Computed values

| compound | space group | theory | mean phonon frequency (As) [cm-1] | mean phonon frequency (Se) [cm-1] |
|---|---|---|---|---|
| AsSe2 | C2 | r2SCAN+rVV10 | 155 | 134 |